First-principles data

Calculations on pseudomorphic Al on Mo(100) with rev-vdW-DF2 (remark: the same calculation in r2SCAN+rVV10 missed its lab check on wetting) yield a differential formation energy per atom of monolayer 1, unstrained bulk metal reference (wetting if negative) of -1.67 eV, a per-atom energy of added monolayer 2 with the unstrained bulk metal as zero of 0.10 eV, a per-atom energy of added monolayer 3 with the unstrained bulk metal as zero of -0.18 eV, a formation energy of the first monolayer per unit area, from the bulk metal and the bare substrate of -2.70 J m-2, an Eb(1 ML) = (E_slab + N E_atom − EML/slab)/N of 5.01 eV and an overlayer-to-subsurface energy difference per atom, E_sub − E_surf, for the first ML capped by one substrate layer of 1.92 eV.
With rev-vdW-DF2, we obtain for pseudomorphic osmium on a bare MgO (100) surface (remark: the same calculation in r2SCAN+rVV10 missed its lab check on wetting) a differential formation energy per atom of monolayer 1, unstrained bulk metal reference (wetting if negative) of 4.26 eV, a per-atom energy of added monolayer 2 with the unstrained bulk metal as zero of -0.99 eV, a per-atom energy of added monolayer 3 with the unstrained bulk metal as zero of 1.17 eV, a formation energy of the first monolayer per unit area, from the bulk metal and the bare substrate of 7.75 J m-2 and an Eb(1 ML) = (E_slab + N E_atom − EML/slab)/N of 4.46 eV.
With DFT (PBEsol), we obtain for pseudomorphic Re on Au(111) (remark: the same calculation in r2SCAN+rVV10 missed its lab check on wetting) a differential formation energy per atom of monolayer 1, unstrained bulk metal reference (wetting if negative) of 2.04 eV, a per-atom energy of added monolayer 2 with the unstrained bulk metal as zero of -0.76 eV, a per-atom energy of added monolayer 3 with the unstrained bulk metal as zero of 0.47 eV, a formation energy of the first monolayer per unit area, from the bulk metal and the bare substrate of 4.52 J m-2, an Eb(1 ML) = (E_slab + N E_atom − EML/slab)/N of 6.75 eV and an overlayer-to-subsurface energy difference per atom, E_sub − E_surf, for the first ML capped by one substrate layer of -0.71 eV.
Calculations on pseudomorphic Ru on bare TiN(111), ending in Ti with r2SCAN+rVV10 (remark: this method missed its lab check on wetting; the slab's magnetism may be an artefact) yield a differential formation energy per atom of monolayer 1, unstrained bulk metal reference (wetting if negative) of -0.18 eV, a per-atom energy of added monolayer 2 with the unstrained bulk metal as zero of 0.97 eV, a per-atom energy of added monolayer 3 with the unstrained bulk metal as zero of 0.43 eV, a formation energy of the first monolayer per unit area, from the bulk metal and the bare substrate of -0.37 J m-2 and an Eb(1 ML) = (E_slab + N E_atom − EML/slab)/N of 6.85 eV.
Calculations on coherently strained Ni on Ag(111) with r2SCAN+rVV10 (remark: this method missed its lab check on wetting) yield a differential formation energy per atom of monolayer 1, unstrained bulk metal reference (wetting if negative) of 1.16 eV, a per-atom energy of added monolayer 2 with the unstrained bulk metal as zero of 0.34 eV, a per-atom energy of added monolayer 3 with the unstrained bulk metal as zero of 0.49 eV, a formation energy of the first monolayer per unit area, from the bulk metal and the bare substrate of 2.59 J m-2, an Eb(1 ML) = (E_slab + N E_atom − EML/slab)/N of 3.68 eV and an overlayer-to-subsurface energy difference per atom, E_sub − E_surf, for the first ML capped by one substrate layer of -0.36 eV.
Calculations on pseudomorphic Rh on Mo(100) with DFT (PBEsol) (remark: the same calculation in r2SCAN+rVV10 missed its lab check on wetting) yield a differential formation energy per atom of monolayer 1, unstrained bulk metal reference (wetting if negative) of -0.73 eV, a formation energy of the first monolayer per unit area, from the bulk metal and the bare substrate of -1.19 J m-2, an Eb(1 ML) = (E_slab + N E_atom − EML/slab)/N of 7.40 eV and an overlayer-to-subsurface energy difference per atom, E_sub − E_surf, for the first ML capped by one substrate layer of 1.17 eV.
Calculations on coherently strained W on Ir(100) with RPBE (remark: the same calculation in r2SCAN+rVV10 missed its lab check on wetting) yield a differential formation energy per atom of monolayer 1, unstrained bulk metal reference (wetting if negative) of 0.33 eV, a per-atom energy of added monolayer 2 with the unstrained bulk metal as zero of 0.06 eV, a per-atom energy of added monolayer 3 with the unstrained bulk metal as zero of 0.47 eV, a formation energy of the first monolayer per unit area, from the bulk metal and the bare substrate of 0.69 J m-2, an Eb(1 ML) = (E_slab + N E_atom − EML/slab)/N of 7.33 eV and an overlayer-to-subsurface energy difference per atom, E_sub − E_surf, for the first ML capped by one substrate layer of -1.14 eV.
With rev-vdW-DF2, we obtain for coherently strained Ag on Ir(111) (remark: the same calculation in r2SCAN+rVV10 missed its lab check on wetting) a differential formation energy per atom of monolayer 1, unstrained bulk metal reference (wetting if negative) of -0.23 eV, a per-atom energy of added monolayer 2 with the unstrained bulk metal as zero of 0.03 eV, a per-atom energy of added monolayer 3 with the unstrained bulk metal as zero of 0.08 eV, a formation energy of the first monolayer per unit area, from the bulk metal and the bare substrate of -0.56 J m-2, an Eb(1 ML) = (E_slab + N E_atom − EML/slab)/N of 2.99 eV and an overlayer-to-subsurface energy difference per atom, E_sub − E_surf, for the first ML capped by one substrate layer of 0.91 eV.